Calculated properties

Pd5Se4 (P21/c), (10-2) surface by DFT (r2SCAN) -> adsorption energy of H by r2SCAN -0.02 eV, adsorption energy of S by r2SCAN -0.25 eV, adsorption energy of H less that of S by r2SCAN 0.23 eV
TmPt (2 1 0) surface (No. 62) by DFT (r2SCAN) -> adsorption energy of H by r2SCAN -0.55 eV, adsorption energy of CO by r2SCAN -1.181 eV, adsorption energy of H less that of CO by r2SCAN 0.63 eV
Ti3WC4 (01-18) surface (No. 166) by DFT (r2SCAN) -> adsorption energy of H by r2SCAN -0.27 eV, adsorption energy of N by r2SCAN 0.09 eV, adsorption energy of H less that of N by r2SCAN -0.363 eV
tetragonal WSi2 (1 1 0) surface (No. 139), slab: large by DFT (r2SCAN) -> adsorption energy of H by r2SCAN -0.40 eV, adsorption energy of CO by r2SCAN -2.20 eV, adsorption energy of H less that of CO by r2SCAN 1.80 eV
ZrIrSi (2 1 0) surface (No. 62) by DFT (r2SCAN) -> adsorption energy of H by r2SCAN -0.715 eV
GdAu2 (1 1 0) surface (No. 139) by DFT (r2SCAN) -> adsorption energy of H by r2SCAN -0.086 eV, adsorption energy of CO by r2SCAN -0.67 eV, adsorption energy of H less that of CO by r2SCAN 0.58 eV
Th2Pd (2 1 1) surface (No. 140) by DFT (r2SCAN) -> adsorption energy of H by r2SCAN -0.904 eV, adsorption energy of CO by r2SCAN -3.27 eV, adsorption energy of H less that of CO by r2SCAN 2.37 eV
MnNi6Al (1 1 2) surface (No. 123) by DFT (r2SCAN) -> adsorption energy of H by r2SCAN -0.78 eV, adsorption energy of CO by r2SCAN -2.126 eV, adsorption energy of H less that of CO by r2SCAN 1.34 eV
Ta3AlC (1 3 0) surface (No. 63) by DFT (r2SCAN) -> adsorption energy of H by r2SCAN -1.25 eV
Hf2NiGa3 (2 0 -1) surface (No. 8) by DFT (r2SCAN) -> adsorption energy of H by r2SCAN -0.50 eV, adsorption energy of N by r2SCAN -1.95 eV, adsorption energy of H less that of N by r2SCAN 1.45 eV
TiCo5 (1 3 1) surface (No. 65) by DFT (r2SCAN) -> adsorption energy of H by r2SCAN -0.75 eV, adsorption energy of N by r2SCAN -1.38 eV, adsorption energy of H less that of N by r2SCAN 0.62 eV
D023 MnPd3 (1 1 4) surface (No. 139) by DFT (r2SCAN) -> adsorption energy of H by r2SCAN -0.55 eV